## monoclinic HfO2 (space group P21/c), vacancy of O, on the O site with 4 Hf neighbours at a mean 2.20 Å, net spin 1 μB at charge +1 and 0 μB at charge 0, in a metastable form at charge +1
HSE06 results
remark: the host also self-traps holes; such barriers missed their lab check, and real ones can be far lower
height of the crossing point above the initial-state minimum in the configuration coordinate diagram, hole capture at q = 0: 1.96 eV
Marcus barrier for hole capture in charge state 0: 1.78 eV

## beta-silicon nitride (space group P6<sub>3</sub>/m), carbon–hydrogen defect pair (C<sub>Si</sub>–H<sub>i</sub>), total spin moment of 1 μB in the -2 charge state and 0 μB in the -3 charge state, with a metastable structure in the -3 charge state
HISS results
remark: it has rearranged away from the named sites; one charge is never the lowest (negative U); from an extrapolated curve; such barriers missed their lab check, and real ones can be far lower
height of the crossing point above the initial-state minimum in the configuration coordinate diagram, hole capture at q = -3: 2.00 eV

## silicon-I, zinc–nickel defect pair (Zn<sub>Si</sub>–Ni<sub>i</sub>), net spin moment: 2 μB for charge 0, 1 μB for charge -1
HSE06 results
remark: the spin is unsure; from an extrapolated curve; such barriers missed their lab check, and real ones can be far lower
classical barrier for electron capture at charge state 0 (configuration-coordinate diagram): 0.53 eV

## low quartz (silicon dioxide), platinum at an interstitial site (Pt<sub>i</sub>), total spin moment of 1 μB in the -1 charge state and 0 μB in the -2 charge state, with a metastable structure in the -1 charge state
HISS results
remark: one charge is never the lowest (negative U); such barriers missed their lab check, and real ones can be far lower
classical barrier for electron capture at charge state -1 (configuration-coordinate diagram): 2.15 eV
non-radiative electron-capture barrier by Marcus theory, starting from charge state -1: 1.73 eV